{"compound": "K2MgSiTe2Se2", "space_group": "P-421m", "method": "r²SCAN+rVV10", "formation energy from the elements [eV per atom]": -1.03}
{"compound": "ZnNiP₂S₆", "space_group": "P2₁, monoclinic", "method": "r²SCAN+rVV10", "formation energy from the elements [eV per atom]": -0.47}
{"compound": "BaNb₂O₄", "space_group": "Cmm2, orthorhombic", "method": "r²SCANh", "formation energy from the elements [eV per atom]": -2.86}
{"compound": "silver orthovanadate (Ag₃VO₄)", "space_group": "C2/c, monoclinic", "method": "DFT-HSE06", "formation energy from the elements [eV per atom]": -1.16}
{"compound": "Y₆Zr₃N₈F₂", "space_group": "R3̄m, rhombohedral", "method": "r²SCAN+rVV10", "formation energy from the elements [eV per atom]": -2.34}
{"compound": "Na₅Ta₁₂N₂₀", "space_group": "C2/m, monoclinic", "method": "DFT-r2SCAN", "formation energy from the elements [eV per atom]": -1.12}
{"compound": "WZnAl₂", "space_group": "I4/mmm, tetragonal", "method": "r²SCAN+rVV10", "formation energy from the elements [eV per atom]": -0.15}
{"compound": "La₂SiC", "space_group": "P2₁/m, monoclinic", "method": "DFT-r2SCAN", "formation energy from the elements [eV per atom]": -0.42}